Simulation summary

LiC [P-6m2] was studied in WC (remark: doubtful: it includes the strain energy of another functional's geometry), where its E − E(Immm) equals 1531 meV per atom.